| formula | symmetry | case | theory | remark | result |
|---|---|---|---|---|---|
| Sc2Fe3Co(2 1 0) surface | P4_332, No. 212 | - | DFT-r2SCAN | - | E_surf 2.28 J/m² |
| MgZnGa4Te8 | P-4 | - | DFT-r2SCAN | - | net magnetic moment μ 0.00 μB per atom |
| K2ThTi2O7(1 0 0) surface | Cmc2_1, No. 36 | - | DFT-r2SCAN | - | ionization potential 3.93 eV |
| Rb4SrCl6 | R-3c, No. 167 | - | r2SCAN+rVV10 | - | G 9 GPa; Young's modulus (Y) 24 GPa |
| ZrZnAl2 | P4/mmm, No. 123 | - | DFT-r2SCAN | - | crystal density 5.23 g/cc; energy above the convex hull of competing phases -15 meV/atom; cohesive energy 4.10 eV per atom; N(E_F) 0.23 per eV per atom |
| CdZn2O3 | Cmc2_1, No. 36 | - | DFT-HSE06 | - | net magnetic moment μ 0.00 μB per atom |
| SrTaF7 | P21/m | (10-1) surface | DFT-r2SCAN | - | E_surf 0.36 J/m² |
| Ti2Os3Si | I4/mmm, No. 139 | interstitial H (H_{i}) | DFT-r2SCAN | - | binding energy of an extra hydrogen atom to the host lattice -0.96 eV; volume change on inserting one H atom 2.5 Å^3; M_tot(host cell + one H atom) − M_tot(host cell) 0.00 Bohr magnetons |
| Rb3BaGd2Lu2O7N | Cm, No. 8 | - | r2SCAN+rVV10 | - | net magnetic moment μ 0.00 μB per atom |
| Bi6MoO9Cl6 | Pc, No. 7 | - | DFT-HSE06 | - | calculated band gap 2.72 eV |
| Rb2NaCrF6 | Fm-3m | - | r2SCAN+U | - | weighted surface energy of the Wulff shape 0.53 J/m²; proportion of the equilibrium particle surface occupied by the dominant facet type 36 %; equilibrium morphology flatness 1; elongation of the equilibrium morphology 1; equilibrium crystal shape (ECS) sphericity Ψ 0.96; 5 nm particle formation energy -3.093 eV per atom |
| Bi2MoO6 | Pca2_1, No. 29 | - | DFT-r2SCAN | - | self-trapping energy E_ST for electrons 0.37 eV; electron polaron level depth (E_CBM − ε_pol) 0.91 eV |
| CsMoReO7(1 3 0) surface | Cmc2_1, No. 36 | - | r2SCAN+U+rVV10 | - | E_surf 0.37 J/m² |
| Y3NbO7 | Imma, No. 74 | - | DFT-r2SCAN | - | V/N 13.4 Å3/atom |
| Li2PbZnS4 | I-4 | (100) surface | r2SCAN+rVV10 | - | semi-local DFT ionization potential (IP) 5.96 eV; χ (semilocal DFT) 4.46 eV |
| ordered Hf0.8Ti0.2N | R-3m, No. 166 | - | DFT-r2SCAN | - | V/N 11.2 Å3/atom |
| Pb2CdS3 | C2/m, No. 12 | - | r2SCAN+rVV10 | - | calculated minimum direct band gap 1.62 eV |
| BaSr8In12Se15 | P31m, No. 157 | - | r2SCAN+rVV10 | - | crystal density 5.30 g/cc; energy above the convex hull of competing phases 56 meV/atom; cohesive energy 3.86 eV per atom |
| Ba3AlHO4 | I4/mcm | - | DFT-HSE06 | - | calculated band gap 5.10 eV |
| BaWS4 | I4_1/acd, No. 142 | - | DFT-HSE06 | - | calculated minimum direct band gap 2.85 eV |
| LaNdCu2O2Se2 | Pmma, No. 51 | - | DFT-HSE06 | 4f levels left out | calculated minimum direct band gap 2.56 eV; calculated band gap including spin-orbit coupling 2.49 eV |
| MgNi14In4SbN4 | P21/m | (001) surface, no spin | DFT-r2SCAN | - | workfunction 4.26 eV |
| CsScIr5Si2 | P4/mmm | - | DFT-r2SCAN | - | G 55 GPa; Young's modulus (Y) 135 GPa |
| Ca4TiSn3O12 | R3c, No. 161 | - | DFT-r2SCAN | - | crystal density 5.11 g/cc; energy above the convex hull of competing phases 34 meV/atom; cohesive energy 5.55 eV per atom |